A Ga(In) center in Ag2InSSe2 (Cc, monoclinic) (1 in 6) was studied in HISS, where its density of states N(E) averaged over approximately E_F ± 0.4 eV equals 0.447 states/eV per atom.

A Rh(Ir) center (next to 10 Ir and 2 Ti) in Ir7Ti (Fm-3m, cubic) (1 in 28) was studied in HSE06, where its density of states N(E) averaged over approximately E_F ± 0.4 eV equals 0.527 states/eV per atom.

As7GaIn6 (Cm, monoclinic) was studied in PBE0, where its calculated largest energy gap near the Fermi level equals 0.943 eV and its calculated occupied-unoccupied gap equals 0.943 eV.

Within PBEsol, a B(i)^0 center in AuInMg2 (P4/mmm, tetragonal) (32-atom cell, from the pure elements) is found to have a defect formation energy of 2.18 eV.

Within r2SCAN+SOC, CaGeTa (P4/nmm, tetragonal) is found to have a density of states N(E) averaged over approximately E_F ± 0.2 eV of 0.479 states/eV per atom.

The (11-20) surface plane of WC-type BRu (8.5 Å film) was studied in HSE06, where its density of states N(E) averaged over approximately E_F ± 0.2 eV equals 0.235 states/eV per atom.

Within SevenNet-0 (machine-learned potential), As3BiF4Sr4Zn4 (I4mm, tetragonal) is found to have a shear modulus (VRH average) of 17.35 GPa, a polycrystalline Young's modulus (Hill) of 46.50 GPa, a highest Gamma-point phonon wavenumber of the calculated cell of 272.6 cm⁻¹, a formation energy referenced to the P4/nmm phases of SrZnBiF and SrZnAsF of 9.109 meV/atom, a Voigt-Reuss-Hill Poisson ratio ν_VRH of 0.340 and a v_L (polycrystal) of 3.572 km s⁻¹.

The (110) surface plane of La2O (P4/mmm, tetragonal) (12.8 Å film) was studied in HSE06, where its calculated band-gap energy equals 0.00 eV.

Within PBEsol, a S(Br) center (next to 2 Be) in BeBr3Cs (Cmc2_1, orthorhombic) (1 in 18) is found to have a total spin magnetic moment of the cell of 1.001 μ_B and a largest local spin magnetic moment μ_spin of 0.414 μ_B.

Within HSE06, a thin film exposing the (010) face of Ag3Mg2O6Pt (about 14 Å thick ({11-20} on the underlying hexagonal axes), with Sr for the outermost Mg) is found to have a calculated band-gap energy of 0.00 eV.

The (110) surface of La2AgP2O (C2/m) (4.0 Å film) was studied in PBEsol, where its electron affinity χ equals 2.22 eV.

A v(Sc)^0 center in Ga5RuSc (P4/mmm, tetragonal) (28-atom cell, from the pure elements) was studied in r2SCAN, where its defect formation energy equals 2.83 eV.

A Ni(Ge)^0 center in GeNi3 (P6_3/mmc, hexagonal) (24-atom cell) was studied in PBEsol (remark: doubtful), where its total spin magnetic moment of the cell equals 1.382 μ_B.

A sheet of Cu2VS4 (P-42m) (2 layers) was studied in LDA, where its density of states N(E) averaged over approximately E_F ± 0.2 eV equals 0.735 states/eV per atom.

Al10Cu2Pt3 (C2/m, monoclinic) was studied in PBEsol (remark: doubtful), where its density of states N(E) averaged over approximately E_F ± 0.4 eV equals 0.359 states/eV per atom.

Within SOGGA11, an Ag(Cu) center in Cu4Nb5Si4 (I4/m, tetragonal) (1 in 12) (remark: doubtful: it includes the strain energy of another functional's geometry) is found to have a substitution energy of 0.76 eV.